Within r²SCAN+U, monoclinic SrMo2O2(P2O7)2 (P21/c, monoclinic) (at 300 K) is found to have a phonon frequency below which 50% of the heat is carried of 58 cm-1 and a phonon frequency below which 90% of the heat is carried of 196 cm-1.

BaMo2O5(SeO3)2 (Cmc21) was studied in DFT (r2SCAN), where its rms atomic displacement of barium per Cartesian direction at 0 K equals 0.041 Å, its rms atomic displacement of molybdenum per Cartesian direction at 0 K equals 0.037 Å, its rms atomic displacement of selenium per Cartesian direction at 0 K equals 0.040 Å and its rms atomic displacement of oxygen per Cartesian direction at 0 K equals 0.066 Å.

Within DFT (r2SCAN), tetragonal LaRh2B2C (I4/mmm, tetragonal) (remark: without LO-TO splitting) is found to have a highest phonon wavenumber at q = 0 (without LO–TO splitting) of 1206 cm-1.

cubic BaSrYSbO6 (F-43m, cubic) was studied in DFT (r2SCAN), where its isotropic average of the electronic dielectric tensor equals 3.81.

Within DFT (r2SCAN), monoclinic BaCu2(AsO4)2 (P21/c, monoclinic) is found to have an average on-site force constant of Ba of 81 N/m, an average on-site force constant of Cu of 196 N/m, an average on-site force constant of As of 744 N/m and an average on-site force constant of O of 251 N/m.

Within r²SCAN and HSE06, rhombohedral MgCr2SnSe6 (R3, rhombohedral) (remark: signs depend on the cell's orientation) is found to have a piezoelectric polarisation per unit strain, e11 of 0.06 C/m2, a piezoelectric polarisation per unit strain, e14 of 0.06 C/m2, a piezoelectric polarisation per unit strain, e15 of -0.06 C/m2, a piezoelectric polarisation per unit strain, e22 of -0.16 C/m2, a piezoelectric polarisation per unit strain, e31 of -0.02 C/m2 and a piezoelectric polarisation per unit strain, e33 of 0.34 C/m2.

rhombohedral Ce2SeF4 (R-3m, rhombohedral) was studied in r²SCAN+U, where its formation energy relative to the convex hull equals 0.0 meV per atom and its theoretical density equals 6.29 g/cm³.

Within r²SCAN + SOC, free carriers (electrons) in trigonal MgAs2O6 (P-31m, trigonal) is found to have a S (900 K, doping 1e+18 cm⁻³) of -519 μV/K, a S (900 K, doping 1e+19 cm⁻³) of -323 μV/K and a S (900 K, doping 1e+20 cm⁻³) of -145 μV/K.